{"compound": "ZnSnO₃", "space_group": "R32, rhombohedral", "method": "SCAN", "remark": "doubtful: it includes the strain energy of another functional's geometry", "formation energy [eV per atom]": -1.72}